DFT results

Calculations on tetragonal GaInTe₅ (I4̄) with HSE (remark: doubtful: it includes the strain energy of another functional's geometry) yield an energy of mixing ΔE_mix (reference states: Ga₂Te₅ and In₂Te₅, both in space group I4/m) of 5.040 meV/atom.